Computed values

When Zn<sub>2</sub>GeSiAs<sub>4</sub> (#82) is calculated with DFT (r2SCAN), the lattice constant a is 5.640 Å, the lattice constant c is 11.06 Å, the density is 5.014 g/cm³ and the mean distance to the nearest neighbour is 2.397 Å.